cubic ordered Nb3Al0.5In0.5 (space group Pm-3)
functional: GGA-PBEsol
D(E) averaged from about 0.2 eV below to about 0.2 eV above EF: 1.379 states/eV per atom